First-principles data

r²SCAN+rVV10 run on Na₄GaBr₅ (C2/m, #12) finished: distance to the next valence band = 1.34 eV
r2SCAN meta-GGA run on NaBiP₄O₁₂ (P2₁/c, #14) finished: theoretical least direct gap = 5.39 eV, theoretical band gap with spin-orbit coupling = 4.45 eV
r²SCAN+rVV10 run on Tl3OsCl7 (Cm) finished: mean Bader basin volume (Tl) = 31.8 Å³, mean Bader basin volume (Os) = 13.8 Å³, mean Bader basin volume (Cl) = 28.8 Å³
r2SCAN meta-GGA run on La₂Rh₃IrSn₄ (P4̄m2, #115) finished: shear modulus = 34.3 GPa, Young's modulus = 94.2 GPa, Poisson ratio = 0.37, density = 9.54 g/cm³, hydrostatic bulk modulus = 123 GPa, universal anisotropy index = 0.14